Simulation summary

Calculations on the Hf<sub>3</sub>Pd<sub>2</sub>In<sub>3</sub> (10-10) surface [P-62m, no. 189] with PET-MAD, on structures that it relaxed and DFT didn't (remark: on (10−10), next to Hf and In) yield a MLIP energy of adjacent coadsorbed CO fragments (MLIP-relaxed structures) of -2.41 eV.